monoclinic ZrSnPtS6 [Cm, no. 8] was studied in LDA, where its directionally averaged hole effective mass (harmonic mean) equals 0.834 m_e.

triclinic Cu2ZnSnS3Se [P1, no. 1] (+2% [010] uniaxial strain, lateral dimensions fixed) was studied in evGW@r2SCAN, where its theoretical bandgap energy equals 0.53 eV.

orthorhombic LaBiAl2O6 [Imm2, no. 44] (uniaxial [100] strain of +1.5%) was studied in r2SCAN, where its strain energy equals 2.326 meV/atom and its uniaxial stress (tension positive) equals 4.489 GPa.

rhombohedral Sr2AgO2Cl [R-3m, no. 166] was studied in PET-MAD-S 1.6 (machine-learned potential), where its elastic stiffness c44 equals 15.68 GPa, its Hill-averaged Poisson ratio equals 0.344, its longitudinal wave velocity of the polycrystalline aggregate equals 4.294 km s⁻¹, its polycrystalline shear wave velocity equals 2.097 km s⁻¹ and its Debye temperature ΘD from the average sound velocity equals 249.4 K.

cubic LiAgTe [F-43m, no. 216] was studied in PBEsol, where its volume equals 22.1 Å3/atom.

Cu2MgGeTe4 [I-4] was studied in PBEsol, where its ΔHf equals -0.22 eV/atom.

tetragonal In6As5Sb [P-4m2, no. 115] was studied in PBEsol, where its elastic stiffness c44 equals 32.81 GPa, its Hill-averaged Poisson ratio equals 0.298, its empirically estimated Vickers hardness equals 3.741 GPa, its longitudinal wave velocity of the polycrystalline aggregate equals 3.918 km s⁻¹, its polycrystalline shear wave velocity equals 2.101 km s⁻¹ and its Debye temperature ΘD from the average sound velocity equals 226.8 K.

hexagonal Zr2NTe [P6_3/mmc, no. 194] was studied in PBEsol, where its volume equals 17.1 Å3/atom.